Simulation summary

## gas-phase ion-pair formation e⁻ + AlMe(SH) → AlMe⁺ + SH⁻ + e⁻
r2SCAN-D4//ωB97X-D3(BJ) results
remark: not checked against measurements
thermochemical threshold at 0 K: 8.20 eV

## slab model of the monoclinic HfO2 (011) surface (P21/c, free-standing, 8 cation layers), H2O adsorbed on both faces, 2 per 37 Å² on each
r2SCAN+rVV10 results
remark: not checked against measurements
⟨dM–OH⟩ for surface μ_3-OH: 2.25 Å
mean Bader charge qB of surface OH species shared by 3 metal centres: -0.69 e

## sapphire (Al2O3), Va_O–C_O center, charge 0, atom: O with 4 Al at 1.78 to 2.15 Å, 2.6 Å from the defect
r²SCAN results
O Bader charge q (ground state): -1.68 e
shift in the QTAIM atomic charge of O from its value in the defect-free crystal: -0.01 e

## amorphous mixed oxide of indium, gallium and zinc in the atomic proportions 1:1:4, Zn atom (bonded to 4 O; 3.40 Å from the defect) at an O vacancy holding one H (charge +1; as H on metal; the missing O was bonded to 1 Ga and 3 Zn; nearest metals Ga at 1.7 Å, Zn at 1.9 Å, Zn at 2.5 Å, Zn at 2.6 Å and Zn at 3.2 Å)
HSE06 on r2SCAN geometries results
remark: such values missed their lab check; a learned potential made the glass; includes a lasting rearrangement of the glass
nuclear quadrupole coupling constant C_Q of ⁶⁷Zn: 18.8 MHz